Calculated properties

## UOS (space group P4/nmm), As substituting for S, 1 in 8
GGA-PBEsol results
remark: doubtful
DOS near E_F (about ±0.4 eV): 1.761 states/eV per atom
spin polarization ratio near the Fermi energy: 88.27 %

## MgTiGa2 (space group P4/mmm), Cd substituting for Mg, 1 in 8
GGA-PBEsol results
DOS near E_F (about ±0.4 eV): 0.416 states/eV per atom

## K2SiH6 (space group P-3m1)
PBEsol+D3(BJ) results
effective mass of electrons: 0.44 m_0

## Ag4Sc(110) (space group I4/m), 13.8 Å thick film
r2SCAN+SOC results
DOS near E_F (about ±0.2 eV): 0.534 states/eV per atom